DFT-r2SCAN run on monoclinic HfO2, interstitial F neighboring Ba at the Hf position, charge -1, on the O site with 3 Hf at 2.04 to 2.14 Å, atom: Ba with 7 O at 2.41 to 2.70 Å and 1 F at 2.42 Å, part of the defect finished: Bader charge of Ba (ground state) = 1.59 e